{"compound": "product complex of the gas-phase ligand exchange Mo((CH3)3CN)2(N(CH3)2)2 + BH3 → MoH((CH3)3CN)2(N(CH3)2) + BH2N(CH3)2", "system": "singlet state", "method": "PW6B95-D3(BJ)//ωB97X-D3(BJ)", "remark": "not checked against measurements", "relative enthalpy ΔH at 298 K (isolated reactants taken as zero) [kJ mol⁻¹]": -209.3}
{"compound": "WO(CH₃O)F₃···CH₃OH precursor complex on the gas-phase protolysis pathway to WO(CH₃O)₂F₂ + HF", "system": "singlet state", "method": "ωB97M-V//ωB97X-D3(BJ)", "remark": "not checked against measurements", "relative enthalpy ΔH at 298 K (isolated reactants taken as zero) [kJ mol⁻¹]": -82.2}
{"compound": "post-reactive complex for TaH(CH₃O)₄ + SiH₄ → TaH₂(CH₃O)₃ + SiH₃OCH₃ (ligand exchange, gas phase)", "system": "singlet state", "method": "ωB97M-V//ωB97X-D3(BJ)", "remark": "not checked against measurements", "relative enthalpy ΔH at 298 K (isolated reactants taken as zero) [kJ mol⁻¹]": 7.6}
{"compound": "prereactive complex in the gas-phase abstraction reaction of CrO₂Cl₂ with SiCl₃ forming CrO₂Cl and SiCl₄", "system": "spin-1/2 state", "method": "ωB97M-V//ωB97X-D3(BJ)", "remark": "not checked against measurements", "relative enthalpy ΔH at 298 K (isolated reactants taken as zero) [kJ mol⁻¹]": -7.7}
{"compound": "the product complex of the gas-phase ligand exchange ZrF4 + SiH2I2 → ZrF3I + SiH2FI", "system": "singlet", "method": "PW6B95-D3(BJ)//ωB97X-D3(BJ)", "remark": "not checked against measurements", "relative enthalpy ΔH at 298 K (isolated reactants taken as zero) [kJ mol⁻¹]": -49.4}
{"compound": "initial complex of TaHF₄ with BH₃ on the gas-phase ligand-exchange pathway to TaH₂F₃ + BH₂F", "system": "singlet state", "method": "PW6B95-D3(BJ)//ωB97X-D3(BJ)", "remark": "not checked against measurements", "relative enthalpy ΔH at 298 K (isolated reactants taken as zero) [kJ mol⁻¹]": -159.5}
{"compound": "Nb(CH₃O)F₄···CH₃OH precursor complex on the gas-phase protolysis pathway to Nb(CH₃O)₂F₃ + HF", "system": "singlet state", "method": "PW6B95-D3(BJ)//ωB97X-D3(BJ)", "remark": "not checked against measurements", "relative enthalpy ΔH at 298 K (isolated reactants taken as zero) [kJ mol⁻¹]": -86.4}
{"compound": "reactant complex of the gas-phase oxidative addition Ir(Me-amd)(CO)2 + SiH2Cl2 → Ir(Me-amd)(SiH2Cl)Cl(CO)2", "system": "singlet; Me-amd: N,N'-dimethylacetamidinate", "method": "ωB97M-V//ωB97X-D3(BJ)", "remark": "not checked against measurements", "relative enthalpy ΔH at 298 K (isolated reactants taken as zero) [kJ mol⁻¹]": -26.8}
{"compound": "the reactant complex of the gas-phase protolysis NbCl5 + CH3CH2OH → Nb(CH3CH2O)Cl4 + HCl", "system": "singlet", "method": "PW6B95-D3(BJ)//ωB97X-D3(BJ)", "remark": "not checked against measurements", "relative enthalpy ΔH at 298 K (isolated reactants taken as zero) [kJ mol⁻¹]": -79.2}
{"compound": "RuO(OH)F₃···H₂O precursor complex on the gas-phase protolysis pathway to RuO(OH)₂F₂ + HF", "system": "singlet state", "method": "ωB97M-V//ωB97X-D3(BJ) (ωB97X-V for some structures)", "remark": "not checked against measurements", "relative enthalpy ΔH at 298 K (isolated reactants taken as zero) [kJ mol⁻¹]": -40.8}
{"compound": "reactant complex of the gas-phase addition Mo((CH3)3CN)2Cl2 + BH3 → MoH(BH2NC(CH3)3)((CH3)3CN)Cl2", "system": "singlet state", "method": "r2SCAN-D4//ωB97X-D3(BJ)", "remark": "not checked against measurements", "relative enthalpy ΔH at 298 K (isolated reactants taken as zero) [kJ mol⁻¹]": -77.9}
{"compound": "product complex of the gas-phase abstraction MoH2(EtCp)2 + OH → MoH(EtCp)2 + H2O", "system": "spin-1/2 state", "method": "PW6B95-D3(BJ)//ωB97X-D3(BJ)", "remark": "not checked against measurements", "relative enthalpy ΔH at 298 K (isolated reactants taken as zero) [kJ mol⁻¹]": -233.8}
{"compound": "post-reactive complex for WH₃F₃ + AlH₃ → WH₄F₂ + AlH₂F (ligand exchange, gas phase)", "system": "singlet state", "method": "PBE0-D3(BJ)//ωB97X-D3(BJ)", "remark": "not checked against measurements", "relative enthalpy ΔH at 298 K (isolated reactants taken as zero) [kJ mol⁻¹]": -254.9}
{"compound": "the reactant complex of the gas-phase ligand exchange Ti(N(CH3)2)4 + Al(CH3)2Cl → Ti(N(CH3)2)3Cl + Al(N(CH3)2)(CH3)2", "system": "singlet", "method": "PBE0-D3(BJ)//ωB97X-D3(BJ)", "remark": "not checked against measurements", "relative enthalpy ΔH at 298 K (isolated reactants taken as zero) [kJ mol⁻¹]": -125.4}
{"compound": "W(CH₃)₅(NH₂)···NH₃ precursor complex on the gas-phase protolysis pathway to W(CH₃)₄(NH₂)₂ + CH₄", "system": "singlet state", "method": "PW6B95-D3(BJ)//ωB97X-D3(BJ)", "remark": "not checked against measurements", "relative enthalpy ΔH at 298 K (isolated reactants taken as zero) [kJ mol⁻¹]": -34.6}
{"compound": "the reactant complex of the gas-phase ligand exchange Ga(CH3)3 + Si(CH3)3(N(CH3)2) → Ga(N(CH3)2)(CH3)2 + Si(CH3)4", "system": "singlet", "method": "r2SCAN-D4//ωB97X-D3(BJ)", "remark": "not checked against measurements", "relative enthalpy ΔH at 298 K (isolated reactants taken as zero) [kJ mol⁻¹]": -73.6}